We ran PBEsol ΔSCF on r²SCAN+rVV10 geometries on a surface Al atom (bonded to 4 O; 2.9 Å below the adsorbate-free surface's top heavy atom) beside reacted CF2 (turned into CH2F2O (with H2O from the slab, with no bond to the surface)) on a-Al2O3 (7.2 OH/nm²) (θ = 0.90 nm⁻²) (remark: its lab check passed, but had no case like this; one small patch, and a learned potential made the glass; the surface is metastable, as it has a lower form; its calibration, in a metal, may not carry over; other products may be lower) and found that its core-level Al 2p3/2 binding energy (from the vacuum level of the adsorbate-free surface, calibrated to one measured line) is 79.31 eV.